At the r²SCAN level, interstitial Ru (Ru_{i}) diffusion in zirconium disilicide [Cmcm] (axes c < a < b) shows a ruthenium Bader net charge in the minimum-energy state of -2.01 e, a local magnetic moment on Ru in the most stable configuration of 0 μB, a ΔV_rel (ground state) of 17.1 Å³, a minimum Ru-Si distance in the ground state of 2.29 Å and a minimum Ru-Zr distance in the ground state of 2.95 Å.
At the r²SCAN on r²SCAN+rVV10 geometries level, a Ru atom (bonded to 2 O of the surface) of the adsorbed product of the step O-H* + O-Ru(C5H5)* → (O)2Ru* + CpH (earlier: RuCp2 binds at O-H and loses Cp as CpH) on amorphous SiO2 with a surface OH density of 4.1 nm⁻² (coverage 0.69 per nm²) (remark: one small patch, and a learned potential made the glass; the surface is metastable, as it has a lower form; the product may have lower forms) shows a Q_Bader of Ru (ground state) of 1.13 e and a ground-state local spin moment of Ru of 3.23 μB.